Computed values

Compound, Functional, Remark, Result
the gas-phase dissociation GaH(OH)2⁺ → Ga(OH)2⁺ + H, ωB97M-V//ωB97X-D3(BJ), not checked against measurements, energy change on dissociation at 0 K 0.60 eV
pair of adjacent S vacancies in the same atomic plane of a freestanding 2H-MoS2 monolayer, dielectric-dependent range-separated hybrid r²SCAN, such values missed their lab check, E(+/0) - E_VBM 0.19 eV; donor ionization energy (+/0) 2.56 eV; vacuum-aligned ε(+1/0) -6.46 eV; acceptor ionization energy (0/-) 1.94 eV; E_CBM - E(0/-) 0.82 eV; vacuum-aligned ε(0/-1) -4.72 eV